Computed values

TaRhSi [Pnma], (210) surface / r²SCAN+rVV10 / work function 4.76 eV
MoN2 [P-6m2], interstitial Al / r²SCAN (remark: may include the filling of a band) / voltage for one added Al atom -1.25 V